Crystal  Case  Theory  Remark  Result
the gas-phase reaction InH2(vinyl) → InH2 + vinyl  -  PBE0-D3(BJ)  not checked against measurements  bond dissociation enthalpy at 298 K 292.2 kJ/mol; reaction entropy at 298 K and 1 bar 158 J/(mol K)
V_MoV_Se vacancy complex on adjacent sites in freestanding monolayer 2H-MoSe2  -  rev-vdW-DF2  such values missed their lab check  transition level above valence band (-1/-2) 1.62 eV; transition level below conduction band (-1/-2) -0.12 eV; transition level relative to the vacuum level (-1/-2) -3.92 eV
amorphous mixed oxide of indium, gallium and zinc in the atomic proportions 1:2:1  In atom (bonded to 5 O and 1 H; to 5 O without the defect; 1.94 Å from the defect) at an O vacancy holding one H (charge +1; as H on metal; the missing O was bonded to 1 In, 2 Ga and 1 Zn; nearest metals Zn at 1.9 Å, In at 2.0 Å, Ga at 2.4 Å, Ga at 2.9 Å and Ga at 3.2 Å)  r2SCAN  not checked against measurements; a learned potential made the glass; includes a lasting rearrangement of the glass; without the cell's charged background, about 0.2 eV higher per unit of positive charge; with the core hole its sign may differ  initial-state In 1s binding-energy shift (relative to its element's mean in the defect-free film) 0.37 eV; initial-state In 1s binding-energy shift (relative to the same atom without the defect) 0.08 eV
the reaction Al(CH3CH(CH2)CH3)(Cp)* → Al(Cp)* + CH3CH(CH2)CH3* on Al/Co-terminated CoAl(110)  -  harmonic transition-state theory on rev-vdW-DF2  this method missed its lab check on barriers; a much lower path may exist  log10 of the backward rate constant in s⁻¹ (300 °C, per site at unit coverages) 1.4
low-density a-InGaZnO4 (ρ = 4.75 g/cm³)  O atom (neighbours Ga at 1.82 Å (which has 4 O), Zn at 1.92 Å (4 O), In at 2.05 Å (5 O)), defect-free, quenched sample 3, 1 eV broadening, energy scale calibrated to ZnO's measured peak  r2SCAN with half a core hole  such values missed their lab check; a learned potential made the glass  onset of the O K-edge absorption (where the cross-section reaches 0.25 Mb) 532.05 eV; centroid of the O K-edge absorption (over 528 to 548 eV) 539.24 eV; peak energy of the O K-edge absorption (1st of 3 peaks) 536.8 eV; peak energy of the O K-edge absorption (2nd of 3 peaks) 543.2 eV; peak energy of the O K-edge absorption (3rd of 3 peaks) 545.0 eV
Si46N32C26H28 model of a-SiCN:H at 21 at% H  reaction Si-C + H2O → Si-OH + H-C of one molecule with one Si-C bond, at one 1.92 Å bond picked for a low transition state, with the attacked Si bonded to 1 H, 1 N and 2 C, and the leaving C to 1 H and 3 Si at angles of 97°, 112° and 133° to the bond  PBE0-D3(BJ) on r2SCAN+rVV10 geometries  barely checked against measurements; the glass is a bond-switching model; other bonds change too; this glass's gap and easiest reactions may be those of defects; probably about 0.2 eV too low, to judge by coupled cluster on molecules  transition-state energy (relative to the free gas and the empty glass) 0.06 eV; activation barrier (from the molecule's lowest state beside the bond) 0.58 eV
intermediate in the aqueous cleavage of the Si-O bond of Si(CH3)2(CH2OC(O)(C(CH3)(=CH2)))-OCH2CH3 by OH⁻  3 further explicit waters, etchant at 1 mol/L, associative path; at this point: adduct  ωB97M-V/SMD//B3LYP-D4  -  Si-O Wiberg bond order (bond to the leaving group) 0.50; intrinsic atomic orbital charge on the central Si 1.50 e; intrinsic atomic orbital charge on the leaving O -0.74 e
ferroelectric orthorhombic HfO2  Ti dopant on a Hf site (Ti(Hf)), in its lowest form at each charge  HSE06  the supercell may bias an open shell's anisotropy; not checked against measurements  transition level above the valence band top at a hydrostatic volume change of -1.5% (-1/-2) 5.312 eV; transition level above the valence band top at a hydrostatic volume change of +1.5% (-1/-2) 5.099 eV; transition level above the valence band top at -2% biaxial strain in the (001) plane (-1/-2) 5.357 eV; transition level above the valence band top at +2% biaxial strain in the (001) plane (-1/-2) 5.051 eV; transition level above the valence band top at -1% strain under uniaxial stress along [100] (-1/-2) 5.196 eV; transition level above the valence band top at +1% strain under uniaxial stress along [100] (-1/-2) 5.208 eV
Co(CH3NC(CH3)NCH2) adsorbed on Co/Si-terminated CoSi(100) precovered with 6.8 SiCl per nm²  1.17 nm² cell  r2SCAN+rVV10//rev-vdW-DF2  the same calculation in rev-vdW-DF2 missed its lab check on clean surfaces; the energy of spin polarization is rev-vdW-DF2's; the layer has a lower arrangement that the search missed; the slab's lower magnetic state isn't used; it binds differently on the clean surface  change in adsorption energy from the clean surface (positive if weaker) 0.29 eV
the gas-phase reaction Ni(CO)3(NCMe) → Ni(CO)2(NCMe) + CO  NCMe: acetonitrile  a collision-limit estimate on CCSD(T)//PBE0-D3(BJ)  not checked against measurements  log10 of an upper bound on the high-pressure rate constant in s⁻¹ (200 °C) 5.3; log10 of an upper bound on the high-pressure rate constant in s⁻¹ (300 °C) 7.6; log10 of an upper bound on the high-pressure rate constant in s⁻¹ (400 °C) 9.2
amorphous mixed oxide of indium, gallium and zinc in the atomic proportions 2:1:1  In atom (with a share of the trapped electrons; neighbours O at 2.18, 2.20, 2.22 and 2.23 Å; nearest metal In at 3.09 Å; 2.04 Å from the defect) at an O vacancy (charge 0; the missing O was bonded to 3 In and 1 Zn; nearest metals In at 1.8 Å, In at 2.0 Å, Zn at 2.1 Å, In at 2.6 Å and Ga at 3.3 Å)  r2SCAN  not checked against measurements; a learned potential made the glass; with the core hole its sign may differ  initial-state In 1s binding-energy shift (relative to its element's mean in the defect-free film) 0.56 eV; initial-state In 1s binding-energy shift (relative to the same atom without the defect) 0.20 eV
reaction NbH2Cp2* → NbHCp2* + H* on Si-terminated NbSi2(10-12)  -  r2SCAN+rVV10//rev-vdW-DF2  the same calculation in rev-vdW-DF2 missed its lab check  activation barrier from the adsorbed reactant 0.50 eV